Simulation summary

hydroxylated m-ZrO2(-111), bridging OH coverage 4.5 nm⁻², inhibitor layer of acetic acid (bound by AcOH + OH* → C2H3O2* + H2O), 1.33 nm² surface unit cell, packing density 0.8 molecules/nm² by r²SCAN+rVV10 -> mean surface-adsorbate O-Zr bond length 2.22 Å, mean net Bader charge of the largest adsorbed fragment per molecule -0.75 e, Δμ per cell vs. the uninhibited surface (positive for positive end outward) 0.18 e Å